crystal & symmetry & method & remark & result \\
\hline
rhombohedral Ba$_4$CaMn$_2$MoO$_{12}$ & #160 & r²SCAN+U & - & highest lattice vibrational frequency 868 cm⁻¹; highest long-wavelength LO phonon frequency ω$_{LO}$ 867 cm⁻¹; average phonon frequency 317 cm⁻¹; Debye temp. (from avg. phonon frequency) 608 K; largest gap in the vibrational density of states (VDOS) 33 cm⁻¹; energy of zero-point lattice vibrations 59.0 meV per atom \\
monoclinic AuSbO$_3$ & #12 & r2SCAN & may be too low, without LO-TO splitting & highest lattice vibrational frequency 721 cm⁻¹ \\
monoclinic Sr$_6$Te$_3$SeS$_2$ & #12 & r²SCAN+rVV10 & - & highest lattice vibrational frequency 234 cm⁻¹; highest long-wavelength LO phonon frequency ω$_{LO}$ 234 cm⁻¹; average phonon frequency 121 cm⁻¹; Debye temp. (from avg. phonon frequency) 231 K; largest gap in the vibrational density of states (VDOS) 0 cm⁻¹; energy of zero-point lattice vibrations 22.4 meV per atom \\
ScInS3 & Cmc21 & r²SCAN+rVV10 & - & highest lattice vibrational frequency 406 cm⁻¹; highest long-wavelength LO phonon frequency ω$_{LO}$ 406 cm⁻¹; average phonon frequency 209 cm⁻¹; Debye temp. (from avg. phonon frequency) 400 K; largest gap in the vibrational density of states (VDOS) 0 cm⁻¹; energy of zero-point lattice vibrations 38.8 meV per atom \\
CaAlGeF & P4/nmm & r2SCAN & may be too low, without LO-TO splitting & highest lattice vibrational frequency 395 cm⁻¹ \\
Au2SbS2 & C2/m & r²SCAN+rVV10 & - & highest lattice vibrational frequency 363 cm⁻¹; average phonon frequency 164 cm⁻¹; Debye temp. (from avg. phonon frequency) 314 K; largest gap in the vibrational density of states (VDOS) 70 cm⁻¹; energy of zero-point lattice vibrations 30.5 meV per atom; specific heat c$_v$ at 298 K 0.199 J g⁻¹ K⁻¹ \\
rhombohedral CsBe$_2$(BO$_3$)F$_2$ & #155 & r2SCAN & - & highest lattice vibrational frequency 1405 cm⁻¹; highest long-wavelength LO phonon frequency ω$_{LO}$ 1380 cm⁻¹; average phonon frequency 516 cm⁻¹; Debye temp. (from avg. phonon frequency) 989 K; largest gap in the vibrational density of states (VDOS) 235 cm⁻¹; energy of zero-point lattice vibrations 95.9 meV per atom \\
murdochite-type Mg$_6$MnO$_8$ & - & r²SCAN+U & - & highest lattice vibrational frequency 702 cm⁻¹; highest long-wavelength LO phonon frequency ω$_{LO}$ 698 cm⁻¹; average phonon frequency 412 cm⁻¹; Debye temp. (from avg. phonon frequency) 790 K; largest gap in the vibrational density of states (VDOS) 0 cm⁻¹; energy of zero-point lattice vibrations 76.5 meV per atom \\
monoclinic YCl$_4$ & #12 & r²SCAN+rVV10 & - & highest lattice vibrational frequency 535 cm⁻¹; average phonon frequency 157 cm⁻¹; Debye temp. (from avg. phonon frequency) 300 K; largest gap in the vibrational density of states (VDOS) 218 cm⁻¹; energy of zero-point lattice vibrations 29.1 meV per atom; specific heat c$_v$ at 298 K 0.506 J g⁻¹ K⁻¹ \\
monoclinic potassium sodium ruthenium fluoride K2NaRuF6 & P21/c & r2SCAN & - & highest lattice vibrational frequency 582 cm⁻¹; highest long-wavelength LO phonon frequency ω$_{LO}$ 582 cm⁻¹; average phonon frequency 233 cm⁻¹; Debye temp. (from avg. phonon frequency) 447 K; largest gap in the vibrational density of states (VDOS) 177 cm⁻¹; energy of zero-point lattice vibrations 43.4 meV per atom \\
Y4MgV3O12 & P-1 & r²SCAN+U & - & highest lattice vibrational frequency 688 cm⁻¹; highest long-wavelength LO phonon frequency ω$_{LO}$ 684 cm⁻¹; average phonon frequency 357 cm⁻¹; Debye temp. (from avg. phonon frequency) 684 K; largest gap in the vibrational density of states (VDOS) 0 cm⁻¹; energy of zero-point lattice vibrations 66.3 meV per atom \\
trigonal Fe$_2$Co$_3$Ge & #164 & r2SCAN & - & highest lattice vibrational frequency 311 cm⁻¹; average phonon frequency 218 cm⁻¹; Debye temp. (from avg. phonon frequency) 418 K; largest gap in the vibrational density of states (VDOS) 0 cm⁻¹; energy of zero-point lattice vibrations 40.5 meV per atom; specific heat c$_v$ at 298 K 0.377 J g⁻¹ K⁻¹ \\